Calculated properties

Tc3HfCu3CaO12 (space group R-3) | r2SCAN+U | largest atomic magnetic moment: 1.63 μB | saturation magnetization: 0.32 T
Fe3V6B (space group Cmcm) | DFT-r2SCAN | largest atomic magnetic moment: 2.61 μB | saturation magnetization: 0.00 T | abs(P(EF)): 0.00 %